Computed values

We ran rVV10 on trigonal AlGa7S8 (space group P3m1) (remark: without LO-TO splitting) and found that its highest-frequency Γ mode without LO–TO splitting is 436 1/cm.
When LaAgOSe (space group P4/nmm) (+2% uniaxial strain along [001]) is calculated with MACE-MPA-0 (machine-learned potential) (remark: without LO-TO splitting), the highest-frequency Γ mode without LO–TO splitting is 426 1/cm.